Calculated properties

Formula, Case, Functional, Remark, Result
atomic Ru adsorbed on Ru(0001) precovered with 9.8 O per nm², 1.02 nm² cell, rev-vdW-DF2, "this method missed its lab check on clean surfaces; the layer rearranges into a higher form than its reference, and a lower one may exist", "formation energy, Ru(s) reference 2.04 eV; change in adsorption energy relative to the clean surface (positive = weaker binding) 0.70 eV"
SiHOC(CF3)(CHC(CF3)(O)) adsorbed on Ir(111), -, r²SCAN+rVV10//rev-vdW-DF2, the same calculation in rev-vdW-DF2 missed its lab check, "E_form relative to H₂O, CH₄, SiH₄, HF and H₂ gases 6.21 eV"
O-site N dopant in low-density a-InGaZnO₄ (5.53 g/cc), "O site originally coordinated by two Zn (1.84, 1.87 Å) and one In (2.11 Å), Fermi level at the CBM, referenced to ½N₂ and ½O₂", HISS, "a learned potential made the glass; not checked against measurements, and a related check on crystals missed; a single hole may be bound too weakly; one site in one model; may include the glass's own relaxation", formation energy of the defect in the 0 charge state 4.45 eV
SiF(CH₃)₂ adsorbate on Mo(110), -, rev-vdW-DF2, this method missed its lab check, "energy of formation from CH₄(g), SiH₄(g), HF(g) and H₂(g) -2.04 eV"